Calculations on one Ta adatom on the Cu(111) surface biaxially compressed by 1.5% with r2SCAN+rVV10 yield a shortest interatomic distance to Cu at the top of the lowest hopping barrier of 2.40 Å, an adatom z coordinate at the saddle point of the easiest hop, with the clean surface's topmost atom at z = 0 of 1.85 Å, a q_Bader at the saddle point of the easiest hop of 0.66 e and an abs(ms) of the adatom from Hirshfeld partitioning, saddle point of the lowest-barrier hop of 2.04 Bohr magnetons.